We ran ωB97X-D3(BJ) on the transition state for the gas-phase ligand-exchange reaction VCl4 + SiH2Cl2 → VHCl3 + SiHCl3 (on the doublet potential energy surface) and found that its breaking V–Cl bond length is 2.33 angstrom, its Mayer bond index of the breaking V···Cl bond is 0.70, its breaking Si–H bond length is 1.59 angstrom, its Mayer bond index of the breaking Si···H bond is 0.48, its interatomic distance R(V-H) of the incipient bond is 1.73 angstrom and its Mayer's bond order for the nascent vanadium-hydrogen bond is 0.45. We ran HSE06 hybrid DFT on a defect pair of Li replacing Mg and Li replacing Mg (Li_{Mg}–Li_{Mg}) in rock-salt magnesia (charge -1, spin 1/2, about C2v symmetry, nucleus: Mg with 6 O at 2.07 to 2.13 Å, 2.13 Å from the atom with the most spin, mean of 2 alike) (remark: HSE06, which gave the structure, may spread the hole too far) and found that its magnesium-25 quadrupole coupling constant eQV_zz/h is 3.30 MHz, its electric field gradient asymmetry parameter is 0.11, its ∫(ρ↑ − ρ↓) dV over the atom's Voronoi cell is -0.005 electrons, its s-orbital spin population in the atom's PAW sphere is -0.001 electrons, its p contribution to the site's PAW-sphere spin magnetisation is -0.001 electrons and its d-orbital spin population in the atom's PAW sphere is -0.001 electrons. When an N vacancy near the interface of Si3N4 on the polar faces of GaN (0.8 Å into the GaN from interface 2, the N face, (000-1), of GaN against Si3N4, at a site bonded to 3 Ga + 1 Si, Fermi level at the VBM of GaN, against N2 molecules) is calculated with HISS (remark: one site in one model; not converged with the cell's size; not checked against measurements), the defect formation energy in charge state -1 is 6.99 eV, the defect formation energy in charge state -2 is 10.58 eV and the defect formation energy in charge state -3 is 14.33 eV. We ran rev-vdW-DF2 on Br transfer from adsorbed SiBr2CH3 to the Mo/Si-terminated tetragonal MoSi2(110) surface to give SiBrCH3* and Br* (remark: not checked against measurements) and found that its ΔE of reaction with adsorbates at infinite separation is 0.14 eV. When the band of the In-O stretch of OH bonded to In (one mode per cell) at the reacting site after the step In-O-H* + HfCl4 → In-O-HfCl3* + HCl (earlier: InMe3 binds at O-H and loses Me as CH4, then H2O replaces the grafted group's Me with OH, releasing CH4 (twice)) on α-cristobalite SiO2(101) with a single-silanol density of 4.9 nm⁻² (1.6 nm² surface cell) is calculated with r2SCAN+rVV10 (remark: not checked against measurements; the product may have lower forms), the per-cell infrared absorption intensity for light polarized normal to the surface is 0.8 km/mol. When a shorted parallel-plate capacitor made of (0001)-oriented WZ Al0.75Y0.25N and (111)-oriented, zirconium-terminated ZrN electrodes (8-cation-plane alloy slab with ordered zigzag chains of the minor cation, ZrN in the NaCl structure epitaxially strained to the slab, atomically abrupt contacts, no domain walls) is calculated with LDA on r2SCAN+rVV10 geometries (remark: the same calculation in HSE06 missed its lab check; carriers spilled into the film in r2SCAN+rVV10, so barriers and fields reflect a pinned band edge, not the interface), the Φ_n (P pointing away from the interface) is -0.51 eV, the E_C − E_F at the interface that the polarisation points towards is 1.04 eV, the hole barrier height for polarization directed away from the interface is 3.28 eV and the Schottky barrier for holes Φ_Bp (P toward the contact) is 1.73 eV. When the band of the torsion of OH bonded to Ga (mixed with the Ga-O stretch of O bonded to two Ga and two Zn; one mode per cell) at the reacting site before the step O-H* + O-ZnEt* → (O)2Zn* + C2H6 (earlier: ZnEt2 binds at O-H and loses Et as C2H6) on a-InGaZnO4 (6.9 OH/nm²) (1.2 nm² surface cell) is calculated with rev-vdW-DF2 (remark: not checked against measurements; one small patch, and a learned potential made the glass), the per-cell infrared absorption intensity for light polarized normal to the surface is 2.7 km/mol. We ran r2SCAN meta-GGA on vacancy-mediated migration of Ru in zirconium disilicide [Cmcm, No. 63] (replacing Zr, paired with a vacancy on the Zr sublattice, axis lengths c < a < b, element-rich limits from the pure elements or spontaneous vacancy formation, ignoring other compounds) (remark: this method missed its lab check; diffusion in real samples may be far faster) and found that its Q with thermal equilibrium vacancies (Zr-rich limit) is 6.67 eV and its Q with thermal equilibrium vacancies (Si-rich limit) is 5.09 eV. When a Ge dangling bond (back-bonds to two Ge and one Si) near the interface of SiO2 on strain-relaxed Si0.25Ge0.75(001) (0.5 Å into the Si0.25Ge0.75 from interface 2, total charge 0, reaction: Ge-H + H2O → Ge-OH + H2) is calculated with r2SCAN+rVV10 (remark: one path at one site in one model; the products have a lower arrangement; not checked against measurements), the energy of the final state with respect to the neutral passivated site alone and a free H2O molecule is 0.55 eV. When heavily doped GaP (F-43m) with 3.12% substitution of Ga by C ([C] = 7.7×10²⁰ cm⁻³) (periodically doped with neutral impurities, r2SCAN cell parameters from before doping, excluding SOC) is calculated with LAK on r2SCAN geometries (remark: not checked against measurements; the conduction band edge is ill-defined), the doping-induced shift of the lowest sublevel of the split conduction band edge (majority spin) is -0.115 eV, the spectral weight of the lowest sublevel of the split conduction band edge (majority spin) is 46 %, the 2nd-lowest majority-spin CBM sublevel shift (doped minus undoped) is 0.079 eV and the second-lowest split CB-edge level spectral weight, majority spin is 38 %. We ran harmonic transition-state theory on rev-vdW-DF2 on the reaction Al(hfac)* → Al* + hfac* on Al-terminated θ-CuAl2(001) precovered with 8.2 F per nm² (1.83 nm² cell, hfac: hexafluoroacetylacetonate) (remark: this method missed its lab check on clean surfaces' barriers; the surface itself rearranges; the barrier may be too high, as the path starts above the reactants' lowest state; the layer rearranges into a higher form than its reference, and a lower one may exist; may include a further rebuilding of the surface) and found that its base-10 logarithm of the forward reaction rate constant in s⁻¹ at 200 °C is -1.9, its base-10 logarithm of the forward reaction rate constant in s⁻¹ at 300 °C is 0.6 and its base-10 logarithm of the forward reaction rate constant in s⁻¹ at 400 °C is 2.3. When a neutral Y atom on Ga's site in H-covered GaN(000-1) (H on three top atoms in four, 1.05 nm² cell) is calculated with r2SCAN+rVV10 (remark: includes a rearrangement of the surface), the Bader atomic charge of Y in the fourth atomic layer from the surface is 2.00 e. We ran PBEsol on HSE06 geometries on Cr replacing Si (Cr_{Si}) in disilicon dinitride oxide [Cmc21, No. 36] (charge -1, spin 3/2, about C1 symmetry, nucleus: Si with 1 O at 1.63 Å and 3 N at 1.68 to 1.73 Å, 3.08 Å from the atom with the most spin) (remark: the isotropic part lacks core polarization) and found that its Fermi-contact hyperfine coupling a for silicon-29 is -8.73 MHz and its A_dip(²⁹Si) (A∥ = A_iso + 2A_dip) is -0.78 MHz. When a Cl atom (in Cl3Ti; bonded to Ti; one of 3 alike) of the adsorbed product of the step O-H* + TiCl4 → O-TiCl3* + HCl on (111)-oriented TiN with O on every N site of the next growth layer and H attached to one of every three such O atoms (surface coverage 1.08 nm⁻²) is calculated with r2SCAN+rVV10 (remark: an idealized termination; the product may have lower forms), the internuclear distance of the chlorine-titanium bond is 2.22 angstrom and the vertical offset Δz from the highest non-H atom of the pre-adsorption surface is 2.6 angstrom. When an O atom (bonded to 3 Ga; 2.90 Å from the defect) at interstitial H (charge -1; as a hydroxyl; nearest metals Ga at 2.5 Å, Ga at 2.5 Å, Ga at 2.7 Å, Ga at 3.2 Å and Ga at 3.2 Å) in amorphous Ga2O3 is calculated with HSE06 on r2SCAN geometries (remark: such values missed their lab check; a learned potential made the glass; metals trap two of the electrons), the ¹⁷O quadrupole coupling constant (C_Q) is 6.06 MHz. When Te on O's site in bixbyite In2O3 [Ia-3] (charge +1, spin 1/2, about C1 symmetry, nucleus: In with 6 O at 2.13 to 2.22 Å, 5.51 Å from the atom with the most spin) is calculated with PBEsol on HSE06 geometries (remark: this charge is never the stable one; the isotropic part lacks core polarization), the ¹¹⁵In isotropic hyperfine constant is 100 MHz and the b(¹¹⁵In) (A∥ = a + 2b) is 1.50 MHz. When an O atom (bonded to 3 In; to 4 In without the defect; 2.92 Å from the defect) at interstitial H (charge +1; as a hydroxyl; nearest metals In at 2.8 Å, In at 2.9 Å, In at 2.9 Å, In at 3.0 Å and In at 3.0 Å) in amorphous phase of In-Ga-Zn-O with 10:1:1 cation stoichiometry is calculated with r2SCAN meta-GGA (remark: not checked against measurements; a learned potential made the glass; includes a lasting rearrangement of the glass; without the cell's charged background, about 0.2 eV higher per unit of positive charge; with the core hole its sign may differ), the O 1s binding energy shift without final-state effects, relative to the O average in the defect-free film is -0.31 eV and the O 1s binding energy shift without final-state effects, relative to the same atom in the absence of the defect is -0.38 eV. When the reaction Ni(dmap)2* → Ni(dmap)* + dmap* on Ni/Si-terminated NiSi(111) precovered with 3.9 CH3 per nm² (1.54 nm² cell, dmap: 1-dimethylamino-2-propoxide) is calculated with harmonic transition-state theory on rev-vdW-DF2 (remark: this method missed its lab check on clean surfaces' barriers; a bond is so stretched that an adsorbate may be little more than its pieces; the barrier may be far too high, as the path may not begin at the reactant's lowest pose; the saddle has no imaginary mode on a rigid slab; the layer rearranges into a higher form than its reference, and a lower one may exist; DFT didn't follow the whole path; may be too fast, as any rise to the separated fragments isn't counted), the base-10 logarithm of the forward reaction rate constant in s⁻¹ at 200 °C is -10.8, the base-10 logarithm of the forward reaction rate constant in s⁻¹ at 300 °C is -6.8 and the base-10 logarithm of the forward reaction rate constant in s⁻¹ at 400 °C is -4.0. When a free-standing (010) slab of antipolar orthorhombic (Pbca) Hf0.5Zr0.5O2 with 6 cation layers (Miller indices referred to a 10.0 × 5.2 × 5.1 Å cell, alternating Hf and Zr planes, clean surface) is calculated with LDA on r2SCAN+rVV10 geometries (remark: not checked against measurements; it may have no barrier to the lower form; only metastable), the E_surf (mean of both faces) is 1.9 J m-2, the total energy relative to the bulk m-phase (P21/c) is 536.7 meV per cation and the unsigned vacuum potential jump ΔV_vac between opposite faces is 0.82 eV. When an O atom (bonded to 2 In and 2 Zn; 3.21 Å from the defect) at an O vacancy holding one H (charge -1; as H on metal; the missing O was bonded to 1 In and 3 Zn; nearest metals Zn at 2.0 Å, Zn at 2.2 Å, In at 2.2 Å, Zn at 2.4 Å and Zn at 3.2 Å) in amorphous phase of In-Ga-Zn-O with 2:1:3 cation stoichiometry is calculated with HSE06 on r2SCAN geometries (remark: such values missed their lab check; a learned potential made the glass; it may ionize in a larger cell; metals trap two of the electrons, and in HSE06 such forms are almost never as stable as charge +1), the ¹⁷O quadrupole coupling constant (C_Q) is 4.22 MHz. When cyclopentadiene dehydrogenation (CpH* → (Cp)* + H*) on Ir(100) is calculated with optB88-vdW//rev-vdW-DF2 (remark: not checked against measurements), the ΔE of reaction with adsorbates at infinite separation is -0.65 eV. We ran r2SCAN meta-GGA on the 11 O atoms (those within 4 Å of the defect) at interstitial H (charge -1; as H on metal; nearest metals Ga at 1.6 Å, In at 2.0 Å, In at 3.1 Å, In at 3.3 Å and In at 3.4 Å) in amorphous phase of In-Ga-Zn-O with 4:1:1 cation stoichiometry (remark: not checked against measurements; a learned potential made the glass; usually not the lowest form at this charge; includes a lasting rearrangement of the glass; without the cell's charged background, about 0.2 eV higher per unit of positive charge) and found that its initial-state ⟨E_B(defect) − E_B(no defect)⟩ for the O 1s level of the same atoms is 0.05 eV. When one impact of a neutral 50 eV Ar atom on β-Si3N4(0001), bare and reconstructed (0° incidence, aimed 0.1 Å from the midpoint of the widest opening between the uppermost atoms, line of flight 0.24 Å from a N atom lying 1.7 Å beneath the top and 1.54 Å from a Si atom lying 1.9 Å beneath the top, T_slab = 0 K) is calculated with r2SCAN molecular dynamics (remark: the slab is thin for this impact; one trajectory, not a mean), the total kinetic energy of the atoms remaining at the end of the 299 fs trajectory is 3.36 eV, the final potential energy gain after 299 fs is 16.01 eV and the cumulative energy removed by heat-bath damping at the end of the run (t = 299 fs) is 26.23 eV. We ran HSE06 hybrid DFT on vanadium (V, which isn't a vacancy) on Ge's site in rutile GeO2 [P42/mnm] (in its lowest form at each charge) (remark: the supercell may bias an open shell's anisotropy; not checked against measurements) and found that its P_min (q = 0), lowest principal value of the elastic dipole tensor P_ij (P > 0 for expansion) is 0.6 eV, its P_2 (q = 0), elastic dipole tensor eigenvalue with P_1 ≤ P_2 ≤ P_3 (positive for expansion) is 2.0 eV and its elastic dipole tensor, max. principal value (q = 0, > 0 for expansion) is 4.5 eV.